{"formula": "Cu2SiS3", "sg": "Imm2, #44", "case": "(100) slab, d_slab = 10.9 Å", "xc": "r²SCAN+D4", "conduction band minimum below the vacuum level [eV]": 4.70}
{"formula": "VMoO5", "sg": "P4/n, #85", "case": "chromium-for-vanadium substitution, 1 out of 4", "xc": "rVV10", "density of electronic states g(E) within roughly 0.4 eV on either side of the Fermi level [states/eV per atom]": 0.205, "spin polarization around the Fermi energy [%]": 59.90, "net μ_spin per cell [μ_B]": 4.906, "maximum spin magnetic moment on a single atom [μ_B]": 1.415}
{"formula": "HfAuAl", "sg": "P-6m2, #187", "xc": "HSE", "remark": "doubtful: it includes the strain energy of another functional's geometry", "formation energy from the elements [eV atom⁻¹]": -0.59}
{"formula": "Ca5Zn4Ga", "sg": "P4/mmm, #123", "case": "(101) slab, d_slab = 7.1 Å", "xc": "HSE", "density of electronic states g(E) within roughly 0.2 eV on either side of the Fermi level [states/eV per atom]": 0.617}
{"formula": "Zr4SnSe10", "sg": "C2/m, #12", "case": "ultrathin sheet, 1 layer thick", "xc": "rVV10", "ionisation energy [eV]": 5.84}
{"formula": "Ni3Te2Se4", "sg": "C2/m, #12", "case": "(010) slab, d_slab = 5.5 Å", "xc": "r²SCAN+rVV10", "work function φ [eV]": 5.07}
{"formula": "PtAuCuIn", "sg": "I-4m2, #119", "case": "(100) slab, d_slab = 8.0 Å", "xc": "r²SCAN+SOC", "work function φ [eV]": 4.43}
{"formula": "PuSF", "sg": "P4/nmm", "xc": "r²SCAN", "remark": "doubtful", "calculated band gap [eV]": 0.00}